Simulation summary

Na2HCl, (11-20)-oriented film, about 7 Å thick ({110} on the underlying cubic axes)
functional: LDA
electron affinity: 1.78 eV

WTiO4 (I-4m2)
functional: PBEsol
density of states within about 0.2 eV of the Fermi level: 0.304 states/eV per atom